1. zirconium carbosulfide MAX phase, +3% (101̄0) biaxial strain: r2SCAN lattice constant c 12.56 Å, ρ_calc 5.812 g/cm³, average nearest-neighbor distance 2.418 Å, shortest Zr nearest-neighbour distance 2.313 Å, distance from zirconium to the furthest atom in its first coordination sphere 2.367 Å, ε⊥ (normal to the (101̄0) plane) -1.679 % [measured: unstrained Zr2CS (MAX phase, P63/mmc): a = 3.4, c = 12.13 Å; unstrained Zr2CS (P63/mmc): density 6.2 g/cm³]
2. SrPd2SiAs (I4mm): HSE06 calculated bandgap 0.0 eV
3. monoclinic Ba₂N₂H (C2/c), +2% (001) biaxial strain: HSE06 calculated bandgap 0.0 eV
4. hexagonal MgO (magnesium oxide) (P6₃/m): B1WC calculated bandgap 4.7 eV [measured: MgO (phase not stated): band gap 7.8 eV (bulk value, approximate)]
5. tetragonal In₆P₅As (P4̄m2): PET-OMAD-S (machine-learned potential) (remark: without LO-TO splitting) highest-frequency Γ mode without LO–TO splitting 325 cm-1
6. orthorhombic CaMgAgAuCd (C222₁): WC volume 22 Å³ per atom
7. tetragonal Rb₂NaTeH (P4/mmm): PET-OMat-S (machine-learned potential) (remark: without LO-TO splitting) highest-frequency Γ mode without LO–TO splitting 701 cm-1
8. orthorhombic Ti₂TaNb₃ (Cmmm): PET-OMAD-S (machine-learned potential) (remark: without LO-TO splitting) highest-frequency Γ mode without LO–TO splitting 218 cm-1
9. triclinic Zn₂TeS (P1): PET-OMat-S+D3(BJ) (machine-learned potential) formation enthalpy -0.5 eV/atom
10. VRu2Si (Fm-3m), at 7.5 GPa: r2SCAN (remark: not the ground state) lattice parameter along the a axis 5.849 Å, ρ_calc 9.333 g/cm³, average nearest-neighbor distance 2.533 Å, shortest V nearest-neighbour distance 2.533 Å, distance from vanadium to the furthest atom in its first coordination sphere 2.533 Å, dilatation ΔV/V -2.519 %
11. rhombohedral Ta₂W₃ (R3̄m): PBEsol lowest zone-centre optic mode frequency (negative when imaginary) 158.2 cm-1
12. YGe2TaO8 (I-4m2): SCAN hole effective mass (harmonic mean over directions) 2.652 m₀
13. L12 TiIr3 (Pm-3m): PET-OMat-S (machine-learned potential) (remark: without LO-TO splitting) highest-frequency Γ mode without LO–TO splitting 203 cm-1
14. trigonal RbNiPF₆ (P3): r2SCAN lowest zone-centre optic mode frequency (negative when imaginary) 51.98 cm-1
15. orthorhombic AsNbO₄ (Cmc2₁): WC (remark: doubtful: it includes the strain energy of another functional's geometry) formation enthalpy -2.0 eV/atom
16. monoclinic Ga₂AlB₂N₅ (Cm): r2SCAN calculated bandgap 3.1 eV